When Mo3Pt5 (Cmmm) is calculated with v2-sregTM, the theoretical bandgap is 0.00 eV.

When the Nb_Se defect in beta-GaSe (1/16 substitution) is calculated with rVV10, the substitutional energy is 4.28 eV.

We ran v2-sregTM on rhombohedral Ni₃Se₂(0001) (9.5 Å thick film) and found that its electronic density of states near the Fermi level (within about 0.2 eV) is 0.866 states/eV per atom.

We ran rVV10 on the Br_S defect (site 3 of 5) in trigonal Zr₂Sn₃S₅Se₅ (P3m1) (1/15 substitution) (remark: doubtful: the moment doesn't fit the electron count, so bands are partly filled on this k-mesh) and found that its total spin moment ms of the cell is 0.547 μ_B and its maximum spin magnetic moment on a single atom is 0.097 μ_B.

We ran PBEsol on LaIn6 (P4/nbm) and found that its formation energy is -0.28 eV/atom.

When tetragonal Zr₄TiC₅(110) (I4/mmm) (9.2 Å thick film) is calculated with r²SCAN, the electronic density of states near the Fermi level (within about 0.2 eV) is 0.132 states/eV per atom.

We ran PBEsol+DMFT on triclinic CuTa₂O₆ (P-1) (remark: not the ground state) and found that its highest long-lived on-site d-electron moment in the paramagnetic (PM) phase is 0.864 μ_B and its maximum equal-time d-shell moment is 0.948 μ_B.

We ran EV93 on monoclinic Sn₅Te₆ (C2/m) and found that its electronic density of states near the Fermi level (within about 0.4 eV) is 0.496 states/eV per atom.

We ran PBEsol on Ru2CoNi (P-6m2) (remark: without LO-TO splitting) and found that its top zone-centre optical mode is 294 cm^-1.

When monoclinic MnPtSe₂S₂ (P2/m) is calculated with rev-vdW-DF2 (remark: not the ground state), the formation energy is -0.46 eV/atom.

When tetragonal Ti₃MoC₄(100) (I4/mmm) (8.6 Å thick film) is calculated with HSE06, the theoretical bandgap is 0.00 eV.

When the neutral Mo_Se defect in hexagonal MoVS₂Se₂ (P-6m2) (simulation box of 24 atoms) is calculated with LDA, the electronic density of states near the Fermi level (within about 0.4 eV) is 0.549 states/eV per atom, the spin polarisation near the Fermi level is -2.96 %, the total spin moment ms of the cell is 0.691 μ_B and the maximum spin magnetic moment on a single atom is 0.585 μ_B.

When tetragonal AuAl(001) (P4/nmm) (10.5 Å thick film) is calculated with HSE06 (remark: doubtful), the electronic density of states near the Fermi level (within about 0.2 eV) is 0.238 states/eV per atom.

We ran r²SCAN on the neutral Siᵢ defect in monoclinic Y₃Ag₂Si₄ (C2/m) (simulation box of 27 atoms) and found that its electronic density of states near the Fermi level (within about 0.4 eV) is 0.307 states/eV per atom.

We ran PET-OMat-S (machine-learned potential) on monoclinic RhCu₅ (C2/m) (remark: without LO-TO splitting) and found that its top zone-centre optical mode is 246 cm^-1.

We ran r2SCAN+SOC on rhombohedral La₅NS₄(11-20) (R-3m) (6.0 Å thick film) (remark: doubtful: it includes the strain energy of another functional's geometry) and found that its surface energy σ is 1.10 J/m^2.

We ran PBEsol on orthorhombic La₂WN₄(010) (Fddd) (10.6 Å thick film) and found that its surface energy σ is 1.33 J/m^2.

When the neutral V_C defect in cubic Ge₇C (P-43m) (C-rich environment, 32 atoms per supercell) is calculated with rSCAN (remark: doubtful: it includes the strain energy of another functional's geometry), the formation enthalpy is 0.10 eV.

We ran r²SCAN on the Po_S defect in a sheet of Re₂SSeTe₂ (1/6 substitution) (remark: doubtful) and found that its valence band maximum below the vacuum level is 5.19 eV.

When the neutral Siᵢ defect in monoclinic Sr₉CaSi₆ (C2/m) (simulation box of 32 atoms) is calculated with HSE12s, the electronic density of states near the Fermi level (within about 0.4 eV) is 0.414 states/eV per atom.

When the Al_Ga defect (next to 2 As and 2 Sb) in tetragonal Ga₄AsSb₃ (P-4m2) (1/16 substitution) is calculated with LDA, the theoretical ε(lowest unoccupied) − ε(highest occupied) is 0.000 eV.

When the neutral V_Te defect (next to 3 Zn) in a sheet of SnZnTe₂ (simulation box of 36 atoms) is calculated with r²SCAN (remark: doubtful), the valence band maximum below the vacuum level is 4.82 eV.

When monoclinic SbAs₂Se₆ (C2/c) is calculated with HSEsol, the theoretical bandgap is 0.00 eV.

We ran HSE06 on a neutral Ni-on-Mo antisite (next to 6 Mo, 4 Ni and 2 W) in W3Mo3Ni2 (P4mm) (32-atom cell) and found that its electronic density of states near the Fermi level (within about 0.4 eV) is 0.640 states/eV per atom.